| crystal | system | method | remark | change in the valence band offset (HfS2's edge minus the polar layer's) [eV] | change in the conduction band offset (HfS2's edge minus the polar layer's) [eV] | change in the mean electrostatic potential at HfS2's atoms relative to the polar layer's [V] |
|---|---|---|---|---|---|---|
| monolayer HfS2 on a polar monolayer of CuGaP2Se6 | √3×√3 on 1×1 cells, rotated by 30°, the polar layer strained to fit, as the polar layer's dipole switches from away from HfS2 to toward it | HSE06 on r²SCAN+rVV10 geometries | not checked against measurements | -0.309 | -0.341 | 0.325 |